Simulation summary

gaseous RhOF2, name: difluorooxorhodium | ωB97M-V//ωB97X-D3(BJ) | Rh 4d AO contribution to the ionized MO (vertical ionization) 72 % | F 2p AO contribution to the ionized MO (vertical ionization) 16 % | Rh 5s AO contribution to the ionized MO (vertical ionization) 8 % | r_rms (ionized orbital, vertical ionization) 1.2 Å
gaseous RhH2F, name: fluorodihydridorhodium | ωB97M-V//ωB97X-D3(BJ) (remark: a species has a lower, rearranged form) | Rh 4d AO contribution to the ionized MO (vertical ionization) 81 % | F 2p AO contribution to the ionized MO (vertical ionization) 18 % | r_rms (ionized orbital, vertical ionization) 1.2 Å
gaseous Rh(allyl), name: (allyl)rhodium | ωB97M-V//ωB97X-D3(BJ) | Rh 4d AO contribution to the ionized MO (vertical ionization) 87 % | C 2p AO contribution to the ionized MO (vertical ionization) 7 % | Rh 5s AO contribution to the ionized MO (vertical ionization) 5 % | r_rms (ionized orbital, vertical ionization) 1.2 Å